First-principles data

At the r2SCAN+rVV10 level, the reaction Si3H8(g) → Si3H7* + H* (dissociative adsorption) at neighbouring atoms of two dimers in one row (bare Si and bare Si) on otherwise hydrogen-covered silicon (001)-(2×1) surface (surface cell area 2.36 nm²) shows a R(Si-Si) in the transition-state geometry, new bond of 3.22 Å, a d(H–Si) at the TS (bond formed) of 1.69 Å, a TS bond length of the Si–H bond that is cleaved of 1.67 Å and a minimum possible magnitude of the imaginary frequency at the saddle point of 61 cm-1.